{"compound": "monoclinic zinc beryllium selenide ZnBe2Se3", "space_group": "Cc, #9", "method": "r2SCAN+rVV10", "shear modulus [GPa]": 46, "Young's modulus E [GPa]": 114}
{"compound": "tetragonal Zn2GeSe4", "space_group": "I-42m, #121", "system": "(1 0 1) surface", "method": "r²SCAN", "surface energy σ [J m-2]": 0.32}
{"compound": "Bi6MoO12", "space_group": "R-3", "method": "r2SCANh", "computed Eg^dir [eV]": 3.02, "computed band gap including spin-orbit coupling [eV]": 2.49, "crystal density [g cm⁻³]": 8.76, "energy relative to the most stable decomposition products [meV per atom]": 35}
{"compound": "orthorhombic NiCuAl intermetallic", "space_group": "Cmcm, #63", "system": "(0 0 1) surface, nonmagnetic calculation", "method": "r²SCAN", "E_vac − EF [eV]": 4.78}